HSE06+D3(BJ) gives SnZrSe4 [Cmc21, No. 36] a theoretical energy gap of 1.05 eV.

DFT (PBEsol) predicts that a neutral Al interstitial in MnCo2Al4 [R-3m] (42-atom cell) has a largest host-atom relaxation distance of 0.337 Å.

HSE06@PBE gives GeSiO4 [Pc] a theoretical Eg^dir of 6.348 eV.

r2SCAN meta-GGA gives In2CaGe2 [P-3m1, No. 164] (remark: doubtful: the k-mesh, or the interpolation on it, may be too coarse) a density of states N(E) averaged over approximately EF ± 0.4 eV of 0.115 states/eV per atom.

HSEsol gives In2CuNb [P4/mmm, No. 123] a density of states N(E) averaged over approximately EF ± 0.4 eV of 0.204 states/eV per atom.

r2SCAN meta-GGA predicts that cobalt on the germanium site in iron digermanide [I4/mcm, No. 140] (substituted fraction x = 1/16) has an a of 5.929 Å, a cell length c of 4.866 Å, an average distance from the dopant site to its 15 nearest neighbors of 2.856 Å and a relative change in volume per atom of -0.800 %.

r2SCAN meta-GGA predicts that tellurium on the sulfur site (site 1 of 4) in GaIn3S4 [P2/m, No. 10] (substituted fraction x = 1/16) has an a of 4.869 Å, a unit-cell parameter b of 3.903 Å, a cell length c of 20.86 Å, an average distance from the dopant site to its 3 nearest neighbors of 2.816 Å and a relative change in volume per atom of 3.040 %.

HISS gives Nb5Si3 [Fmmm] a density of states N(E) averaged over approximately EF ± 0.4 eV of 0.295 states/eV per atom.

r2SCAN meta-GGA gives the (110) facet of V2Ta3C5 [I4/mmm, No. 139] (d_slab = 4.3 Å) an average distance from each atom to its closest neighbor of 2.073 Å, a film thickness (nucleus to nucleus) of 2.212 Å and a minimum nearest-neighbour distance of 2.022 Å.

HSE06 hybrid DFT predicts that Ir substituting for Co (site 1 of 7) in Rh5Co7 [P3m1] (14.3% Ir) has a density of states N(E) averaged over approximately EF ± 0.4 eV of 0.527 states/eV per atom, a DOS spin polarization near EF of -25.09 %, a total spin magnetic moment of the cell of 16.23 Bohr magnetons and a largest on-site spin moment of 2.348 Bohr magnetons.

EAM (force field) predicts that Co3Fe4 [I4/mmm, No. 139] has a second-order elastic constant C44 of 127.6 GPa, a VRH Poisson's ratio of 0.331, a longitudinal sound speed in the polycrystalline material of 5.789 km/s, a shear sound speed (polycrystalline) of 2.907 km/s and a θD^el of 431.1 K.

HISS predicts that Zn substituting for Al in beta-Al2TiO5 [Cmcm] (1 in 12) has a theoretical width of the largest electronic gap close to EF of 3.948 eV, a theoretical ε(lowest unoccupied) − ε(highest occupied) of 1.460 eV, a total spin magnetic moment of the cell of 1 Bohr magnetons and a largest on-site spin moment of 0.416 Bohr magnetons.

HSE06 hybrid DFT gives CaSrTe4 [P4/nbm, No. 125] a ρ of 5.335 g/cm^3, an average distance from each atom to its closest neighbor of 2.974 Å, an a of 6.944 Å, a cell length c of 8.238 Å and a mean separation ⟨d⟩ between strontium and its 8 closest neighbors of 3.437 Å.

HSE06 hybrid DFT predicts that the (10-10) facet of Rh2BaSb [R-3m, No. 166] (d_slab = 7.8 Å) (remark: doubtful: it includes the strain energy of another functional's geometry) has a surface energy of 1.09 J/m2.

HSE06 hybrid DFT gives Hg3SeTe2 [Imm2] a theoretical energy gap of 0.00 eV.

r2SCAN meta-GGA gives GaZnIr2 [Fm-3m, No. 225] (remark: doubtful) a density of states N(E) averaged over approximately EF ± 0.4 eV of 0.282 states/eV per atom.

DFT (PBEsol) predicts that Ni3Nb [P63/mmc, No. 194] has a density of states N(E) averaged over approximately EF ± 0.2 eV of 0.559 states/eV per atom.

mBEEF predicts that a (110)-oriented film of IrW (roughly 8 Å in thickness, corresponding to a {100} face of the cubic parent) has a work function φ of 4.99 eV.

DFT (PBEsol) predicts that Si substituting for As in SrCaCu2As2 [P-3m1] (1 in 8) has an energy of substitution of 1.14 eV.

HSE03 gives InZnHf4C2 [P-6m2, No. 187] a density of states N(E) averaged over approximately EF ± 0.2 eV of 0.394 states/eV per atom.

r2SCAN meta-GGA gives PtPd3Fe12 [Im-3m, No. 229] a net spin moment of 2.31 μB/atom.

DFT (PBEsol) predicts that a neutral Mo interstitial in MoCoGe4 [Pmc21] (24-atom cell) has a density of states N(E) averaged over approximately EF ± 0.4 eV of 0.420 states/eV per atom.

DFT (PBEsol) gives a (100)-oriented film of Ga2La2Mg (~8 Å thick, indexed on the ordered crystal's axes, outermost Ga replaced by Sn) a work function φ of 3.08 eV.

DFT (PBEsol) predicts that the (110) facet of CuNiTe [F-43m, No. 216] (d_slab = 10.2 Å) has a density of states N(E) averaged over approximately EF ± 0.2 eV of 0.495 states/eV per atom.

mTASK gives a neutral Cl vacancy in BaPbCl4 [P4/mmm] (24-atom cell) a theoretical width of the largest electronic gap close to EF of 3.470 eV and a theoretical ε(lowest unoccupied) − ε(highest occupied) of 1.377 eV.

DFT (PBEsol) predicts that the (110) facet of PdRuYLa [F-43m, No. 216] (d_slab = 9.9 Å) has a density of states N(E) averaged over approximately EF ± 0.2 eV of 0.626 states/eV per atom.

HISS predicts that Mg2ZnN2 [C2/m] has a theoretical energy gap of 2.35 eV.

SevenNet-0 (machine-learned potential) gives Al4PtNiIr4Mn2Hf4 [I-42m, No. 121] an incompressibility of 164 GPa.

HSE06 hybrid DFT gives the (110) facet of Al3CuCo2 [P4/mmm, No. 123] (d_slab = 8.0 Å) a work function φ of 4.69 eV.

optB88-vdW gives the neutral gold vacancy (5-fold site) in Ga4Au3PdY2 [P-4m2, No. 115] (30-atom supercell) a density of states N(E) averaged over approximately EF ± 0.4 eV of 0.512 states/eV per atom.

DFT (PBEsol) predicts that the (11-20) facet of TiCdInCl6 [P312, No. 149] (d_slab = 13.2 Å) has an E_vac − E_VBM of 4.72 eV.

r2SCAN+D3(BJ) gives neutral selenium on the sulfur site (next to 1 Ta and 2 W) in W3TaS4Se4 [Pmm2, No. 25] (24-atom supercell) a density of states N(E) averaged over approximately EF ± 0.4 eV of 0.252 states/eV per atom.